Within DFT (r2SCAN), La$_{2}$AuIn$_{7}$ [P4mm] is found to have a mean Bader basin volume (La) of 26.9 Å³, a mean Bader basin volume (Au) of 28.5 Å³ and a mean Bader basin volume (In) of 26.3 Å³.

MgZnTe$_{2}$ [Pnma] was studied in r2SCAN+rVV10, where its formation energy equals -0.6 eV per atom.